Calculated properties

r²SCAN on r²SCAN+rVV10 geometries run on clean (001) face of HfO2 in the monoclinic phase, surface O atom (bonded to 4 Hf; 2.6 Å below the surface's top heavy atom; one of 4 alike) (remark: the surface is metastable, as it has a lower form) finished: ground-state Bader charge of O = -1.33 e, Bader atomic charge q(O) in the core-hole final state, hole charge counted = -0.81 e
r2SCAN run on sapphire (aluminum(III) oxide), gallium atom occupying an aluminum lattice site paired with a nitrogen atom occupying an oxygen lattice site, net charge -1 e finished: net Bader charge of one oxygen atom located 2.9 Å from the centre of the defect = -1.69 e, net Bader charge of one oxygen atom located 3.0 Å from the centre of the defect = -1.62 e, net Bader charge of one oxygen atom located 3.1 Å from the centre of the defect = -1.69 e, net Bader charge of one aluminum atom located 3.2 Å from the centre of the defect = 2.52 e, net Bader charge of one oxygen atom located 3.3 Å from the centre of the defect = -1.68 e, net Bader charge of one oxygen atom located 3.4 Å from the centre of the defect = -1.69 e
r²SCAN on r²SCAN+rVV10 geometries run on α-cristobalite SiO2(101) slab with a surface F density of 4.9 atoms/nm², surface O atom (bonded to 2 Si; 2.5 Å below the surface's top heavy atom; one of 16 alike) finished: ground-state Bader charge of O = -1.62 e, Bader atomic charge q(O) in the core-hole final state, hole charge counted = -0.90 e, highest minus lowest initial-state O 1s core-level shift (CLS) among like atoms = 0.07 eV